First-principles data

Task: estimate the r2SCAN result for orthorhombic Ga4Ni3CoIr4Fe2Hf2 (space group Fmm2, no. 42) (remark: doubtful: it includes the strain energy of another functional's geometry).
Answer: ΔEf -0.5 eV per atom

Task: estimate the PET-OMAD-S (machine-learned potential) result for tetragonal CuAg7 (space group P4/mmm, no. 123).
Answer: ΔEf 0.0 eV per atom

Task: estimate the PBEsol result for rhombohedral WCoY2O6 (space group R-3, no. 148).
Answer: ΔEf -2.4 eV per atom

Task: estimate the PET-OMat-S (machine-learned potential) result for tetragonal Ni3Mn2CoFe6 (space group P4mm, no. 99).
Answer: ΔEf 0.0 eV per atom

Q: What does RPA@PBEsol give for cubic Co3Ru5 (space group Im-3m, no. 229) (remark: doubtful: it includes the strain energy of another functional's geometry)?
A: The ΔEf is 0.4 eV per atom.

Q: What does LDA give for Sc6Ru3Pd2 (space group Immm) (remark: doubtful: it includes the strain energy of another functional's geometry)?
A: The ΔEf is -0.6 eV per atom.

Task: estimate the rVV10 result for orthorhombic samarium disulfide (space group Pbcm, no. 57).
Answer: ΔEf -1.7 eV per atom

Q: What does MACE-MPA-0 (machine-learned potential) give for rhombohedral NbLa2KO6 (space group R3, no. 146)?
A: The ΔEf is -3.1 eV per atom.

Task: estimate the MACE-MPA-0 (machine-learned potential) result for rhombohedral Al3S2 (space group R-3m, no. 166).
Answer: ΔEf -0.4 eV per atom

Q: What does r2SCAN-L give for hexagonal CuLaGe (space group P63/mmc, no. 194) (remark: doubtful: it includes the strain energy of another functional's geometry)?
A: The ΔEf is -0.7 eV per atom.

Task: estimate the PBEsol result for Sc4AsSe3 (space group Cmmm).
Answer: ΔEf -1.7 eV per atom

Q: What does HSE06 give for Heusler AlRu2Ti (space group Fm-3m, no. 225)?
A: The ΔEf is -1.0 eV per atom.

Q: What does LAK give for hexagonal Fe6PtPd (space group P-6m2, no. 187) (remark: doubtful: it includes the strain energy of another functional's geometry)?
A: The ΔEf is 0.0 eV per atom.

Task: estimate the MACE-MPA-0 (machine-learned potential) result for tetragonal In2AuAg2Co (space group P-4m2, no. 115).
Answer: ΔEf 0.1 eV per atom

Task: estimate the TM result for orthorhombic BiAu2Cs4P (space group Amm2, no. 38).
Answer: ΔEf -0.4 eV per atom

Q: What does SOGGA give for tetragonal Zn2Ir2VTiMg2 (space group P-4m2, no. 115)?
A: The ΔEf is -0.3 eV per atom.